DFT results

According to DFT (r2SCAN), Ni3In7 [#229] has a magnetic moment of 0.0 μB per atom.

At the r2SCAN+rVV10 level, Zn3Ga2Se6 [P3m1] shows a bulk modulus of 58 GPa.